Simulation summary

With r2SCAN+D3(BJ), we obtain for a lanthanum atom occupying a hafnium lattice site (La_Hf) in 1T-HfTe2 (1 in every 9 substituted) a density of states within about 0.4 eV of the Fermi level of 0.197 states/eV per atom.
Calculations on a substitutional chromium impurity (Cr_Au) in Au (space group Im-3m) (6.25% Cr-doped) with DFT (r2SCAN) yield a density of states within about 0.4 eV of the Fermi level of 0.313 states/eV per atom, a spin polarisation near the Fermi level of 20.04 %, a net spin moment of the cell of 4.27 μB and a largest spin moment on one atom of 3.934 μB.
With DFT (r2SCAN), we obtain for D022 VPt3 a density of states within about 0.4 eV of the Fermi level of 0.827 states/eV per atom, a spin polarisation near the Fermi level of 36.75 % and a largest spin moment on one atom of 1.167 μB. Measurements on VPt3 (phase not stated) find an ordered moment of 1 μB (for V, 1.7 K, atomically ordered).
Calculations on an indium atom occupying a silver lattice site (In_Ag) (site 1 of 3) in Ba2Ag4Ga3Al (space group C222) (1 in every 12 substituted) with HISS (remark: doubtful: the cells may differ in a second way, such as a distortion that only some of them made, so their differences needn't come from the stated change) yield a density of states within about 0.4 eV of the Fermi level of 0.429 states/eV per atom.